Calculated properties

AgLa2Y (space group P4mm) | PBEsol | resistivity times mean free path, ρλ (mean over directions): 11.21 10⁻¹⁶ Ω m² | resistivity times mean free path, ρλ (in the basal plane): 10.20 10⁻¹⁶ Ω m² | resistivity times mean free path, ρλ (along c): 13.98 10⁻¹⁶ Ω m² | Poisson's ratio (Hill average): 0.269 | longitudinal speed of sound in a polycrystal: 3.017 km/s | transverse speed of sound in a polycrystal: 1.696 km/s